crystal, symmetry, theory, volume [Å³ per atom]
Ba2Zn4AlGe3, P-4m2, r²SCAN, 21.6
Ba2HgWO6, C2/m, r²SCAN, 15.1
CrMn2ZnN, P4/mmm, r²SCAN, 12.3
Sc5Ir2In4, Pbam, r²SCAN, 20.5
Zr4AgZn, P4/mmm, r²SCAN, 20.8
ScZr3Ir2, Pmc2_1, r²SCAN, 20.4
Cs2SnAs2O6, P-3m1, r²SCAN, 18.4
Cs3RbTl2H6, P-3m1, r²SCAN+rVV10, 25.4
FeCoPd2, P4/mmm, r²SCAN, 13.4
Cs3Tl3HgBr8, R-3m, r²SCAN+rVV10, 42.2
Cs2AgMnS4, Fddd, r²SCAN+rVV10, 29.3
PdPt6Zn2, C2/m, r²SCAN, 14.9
K2InPuF8, I-4m2, r²SCAN, 15.2
LuSb2O4Cl, P4/mmm, r²SCAN, 15.3
LaScRh2Ga2, P-3m1, r²SCAN, 19.7
Sc2TiAl, P4/mmm, r²SCAN, 20.3